Simulation summary

According to r2SCAN, a (100)-oriented IrLa2O6 surface in P21/c has a surface energy per unit area of 0.69 J/m².
According to r2SCAN+rVV10, a (10-12)-oriented Bi3OTe3 surface in P63/m has a work function φ of 4.17 eV.
According to r2SCAN+rVV10, α-stannous sulfide in Pnma has an E_f of -0.49 eV atom⁻¹. As measured, it has a formation enthalpy of -100 kJ/mol (298 K).
At the r2SCAN+U level, Li2ZnFe2As2O8H2 in C2/m shows a calculated density of 3.82 g/cc.
At the LAK level, Cs3Zn3BiP2 in Cmcm shows a net magnetic moment μ of 0.00 μ_B/atom.
According to r2SCAN, the (01-15) surface of CrZr2VN4 in R-3m has a work function φ of 3.02 eV.
According to r2SCAN, RuCo2W in Cmcm has a net magnetic moment μ of 0.00 μ_B/atom.
According to r2SCAN+rVV10, beryllium (Be) in P63/mmc has a shear modulus G of 160 GPa and a tensile modulus of 336 GPa. In experiments on Be (hcp, P63/mmc), the shear modulus is 136 GPa and the Young's modulus is 300 GPa (293 K).
According to r2SCAN, Cd2AgNi in Fm-3m has a calculated density of 9.74 g/cc, an energy above the lowest-energy combination of other phases of 107 meV/atom, a cohesive energy of 2.35 eV atom⁻¹ and a density of states at the Fermi level of 0.41 per eV per atom.
According to r2SCAN, Al3Ga3Cu2TeS9 in P1 has a volume of 21.1 Å3/atom.
According to r2SCAN, the (10-12) surface of Y4GaN3 in P63/mmc has a surface energy per unit area of 1.47 J/m².
According to HSE06, LiFeO2 in P63mc has a calculated band-gap energy of 1.87 eV.
At the HSE06 level, Zn5MgO6 in Cm shows a volume of 11.9 Å3/atom.
At the r2SCAN+rVV10 level, Zn12Hf4Sr2Na in R3m shows a shear modulus G of 30 GPa and a tensile modulus of 74 GPa.
At the r2SCAN+rVV10 level, Sr6CaZrB6O18 in R-3 shows an E_f of -3.18 eV atom⁻¹.
At the r2SCAN level, SnZn2Au9Ca2 in C222 shows a net magnetic moment μ of 0.00 μ_B/atom.
At the HSE06 level, TiCs2As2 in Ibam shows a calculated smallest valence-to-conduction band separation at the same k-point of 0.85 eV and a calculated band-gap energy (incl. SOC) of 0.85 eV.
At the r2SCAN level, a (112)-oriented ZnNi2Fe surface in I4/mmm shows a work function φ of 4.84 eV.
At the r2SCAN+rVV10 level, SnTiOs2 in Fm-3m shows a shear modulus G of 137 GPa and a tensile modulus of 349 GPa.
According to r2SCAN+U, HfMnCaO4 in Pmc21 has a volume of 12.1 Å3/atom.
According to r2SCAN+U, KLiCu2Si4O10F2 in P-1 has a bulk elastic modulus of 74 GPa.
At the r2SCAN+rVV10 level, Ir2CsB2 in I4/mmm shows a volume of 20.3 Å3/atom.
At the r2SCAN+rVV10 level, a (103)-oriented PdBa2H4 surface in I4/mmm shows a surface energy per unit area of 0.55 J/m².
At the r2SCAN+rVV10 level, GeSi2O6 in C2 shows a calculated density of 3.31 g/cc, an energy above the lowest-energy combination of other phases of 49 meV/atom and a cohesive energy of 6.01 eV atom⁻¹.